Calculated properties

1. gaseous MgHCl, name: chlorohydridomagnesium: binary-encounter-Bethe (BEB) theory on Hartree-Fock orbitals with an ωB97M-V threshold (remark: this method missed its lab check) peak total electron-impact ionization cross section 6.60 Å²
2. gaseous TiCl3(StBu), name: (tert-butanethiolato)trichlorotitanium: binary-encounter-Bethe (BEB) theory on G0W0 levels//ωB97X-D3(BJ) (remark: not checked against measurements) peak total electron-impact ionization cross section 28.9 Å², electron energy at the peak of the ionization cross section 70 eV
3. gaseous SiH2(CF3), name: dihydrido(trifluoromethyl)silicon: binary-encounter-Bethe (BEB) theory on G0W0 levels//ωB97X-D3(BJ) (remark: this method missed its lab check) peak total electron-impact ionization cross section 8.78 Å²
4. gaseous Mg(OH)(OtBu), name: (tert-butoxo)(hydroxo)magnesium: binary-encounter-Bethe (BEB) theory on Hartree-Fock orbitals with an ωB97M-V threshold (remark: this method missed its lab check) peak total electron-impact ionization cross section 16.8 Å²
5. gaseous NS, name: nitrogen monosulfide: binary-encounter-Bethe (BEB) theory on Hartree-Fock orbitals with an ωB97M-V threshold (remark: this method missed its lab check) peak total electron-impact ionization cross section 4.65 Å²
6. gaseous V(NH2), name: amidovanadium: binary-encounter-Bethe (BEB) theory on G0W0 levels//ωB97X-D3(BJ) (remark: not checked against measurements) peak total electron-impact ionization cross section 8.43 Å², electron energy at the peak of the ionization cross section 70 eV
7. gaseous Mg(OH)(Me-amd), name: (N,N'-dimethylacetamidinato)(hydroxo)magnesium: binary-encounter-Bethe (BEB) theory on Hartree-Fock orbitals with an ωB97M-V threshold (remark: this method missed its lab check) peak total electron-impact ionization cross section 18.0 Å²
8. gaseous PdMe2(PMe3), name: dimethyl(trimethylphosphine)palladium: binary-encounter-Bethe (BEB) theory on G0W0 levels//ωB97X-D3(BJ) (remark: not checked against measurements) peak total electron-impact ionization cross section 28.7 Å², electron energy at the peak of the ionization cross section 70 eV
9. gaseous NiCp(OH), name: (cyclopentadienyl)(hydroxo)nickel: binary-encounter-Bethe (BEB) theory on G0W0 levels//ωB97X-D3(BJ) (remark: not checked against measurements) peak total electron-impact ionization cross section 16.9 Å², electron energy at the peak of the ionization cross section 87 eV
10. gaseous TeMe(NCO), name: (isocyanato)(methyl)tellurium: binary-encounter-Bethe (BEB) theory on Hartree-Fock orbitals with an ωB97M-V threshold (remark: this method missed its lab check) peak total electron-impact ionization cross section 11.6 Å²
11. gaseous SbOCl, name: chlorooxoantimony: binary-encounter-Bethe (BEB) theory on G0W0 levels//ωB97X-D3(BJ) (remark: this method missed its lab check) peak total electron-impact ionization cross section 9.37 Å²
12. gaseous HfCp2(OMe)2, name: bis(cyclopentadienyl)dimethoxohafnium: binary-encounter-Bethe (BEB) theory on G0W0 levels//ωB97X-D3(BJ) (remark: not checked against measurements) peak total electron-impact ionization cross section 39.0 Å², electron energy at the peak of the ionization cross section 74 eV